[DFT (r2SCAN)] cubic K3SbO3 in P213: static dielectric constant = 7.0
[r²SCAN+rVV10] SiTe in Cmc21: mean on site force constant (Si) = 193 N/m, mean on site force constant (Te) = 111 N/m
[DFT (r2SCAN)] K3PtH5 in P4/mbm: highest phonon frequency = 2122 cm-1, mean phonon frequency = 585 cm-1, Debye temperature of the mean phonon frequency = 1122 K, widest phonon gap = 886 cm-1, zero point energy = 108.8 meV/atom, isochoric specific heat at 298 K = 0.452 J/(g K)
[HSE06+SOC] defect chalcopyrite HgAl2Se4 in I-4, electrons in the conduction band: Seebeck coefficient at 600 K (doping 1e+18 per cm³) = -380 μV/K, Seebeck coefficient at 600 K (doping 1e+19 per cm³) = -193 μV/K, Seebeck coefficient at 600 K (doping 1e+20 per cm³) = -67 μV/K
[r²SCAN+SOC] tetragonal MgHfPd2Bi2 in I-42d (remark: The undoped crystal's own electrons and holes change the coefficient by 10 μV/K or more up to 10¹⁹ per cm³ at 300 K, up to 10²⁰ at 600 K and up to 10²⁰ at 900 K, and the second set's often at heavier doping and lower temperature too. Those values hang on the overlap, and on giving electrons and holes the same relaxation time. HSE06 gives these bands no gap): undoped Seebeck coefficient with scattering by density of states (300 K) = 27 μV/K, undoped Seebeck coefficient with scattering by density of states (600 K) = 32 μV/K, undoped Seebeck coefficient with scattering by density of states (900 K) = 39 μV/K
[r²SCAN+rVV10] monoclinic BaUTe4 in C2/m, calculated at 300 K: median free path (heat carriers) = 13 nm, median speed (heat carriers) = 1.5 km/s, median lifetime (heat carriers) = 8.7 ps
[DFT (r2SCAN)] tetragonal hafnium orthosilicate (HfSiO4) in I41/amd, calculated at 600 K: frequency below which heat is carried (50%) = 83 cm-1, frequency below which heat is carried (90%) = 289 cm-1
[r²SCAN+SOC] orthorhombic MgB12C2 in Imma, electrons in the conduction band: Seebeck coefficient at 900 K (doping 1e+18 per cm³) = -697 μV/K, Seebeck coefficient at 900 K (doping 1e+19 per cm³) = -499 μV/K, Seebeck coefficient at 900 K (doping 1e+20 per cm³) = -302 μV/K, Seebeck coefficient at 900 K (doping 1e+21 per cm³) = -119 μV/K
[r²SCAN+SOC] trigonal strontium aluminosilicate (SrAl2Si2O8) in P-3c1, electrons in the conduction band: Seebeck coefficient at 300 K (doping 1e+18 per cm³) = -398 μV/K, Seebeck coefficient at 300 K (doping 1e+19 per cm³) = -208 μV/K, Seebeck coefficient at 300 K (doping 1e+20 per cm³) = -70 μV/K
[DFT (r2SCAN)] Ti2Ru3As2 in R3m: largest shear thickness coupling k2 = 0.6 %, largest clamped film e31f = 0.79 C/m², largest harvesting figure = 1.3 GPa
[r²SCAN+rVV10] AgB4O6F in C2 (remark: without LO-TO splitting): highest zone-center phonon = 1477 cm⁻¹
[DFT (r2SCAN)] half-Heusler VCoGe, calculated at 300 K: median free path (heat carriers) = 57 nm, median speed (heat carriers) = 3.5 km/s, median lifetime (heat carriers) = 14 ps
[DFT (r2SCAN)] tetragonal LiBeP in P4/nmm: formation energy = -0.67 eV per atom
[r²SCAN+rVV10] monoclinic Tl2Hg3S4 in C2/c, calculated at 300 K: cubic forces at classical thermal displacements percent of harmonic = 24, four phonon percent of heat carrying phonons scattering = 20, tunnelling percent of conductivity = 29
[DFT (r2SCAN)] tetragonal Ga2SbP in I-42d, calculated at 600 K: lattice thermal conductivity within one 100 nm grain (a) = 5.6 W/(m K), lattice thermal conductivity within one 100 nm grain (b) = 5.6 W/(m K), lattice thermal conductivity within one 100 nm grain (c) = 4.7 W/(m K)
[r²SCAN+rVV10] BaCaZnBi2 in Cmc21 (remark: without LO-TO splitting): highest zone-center phonon = 220 cm⁻¹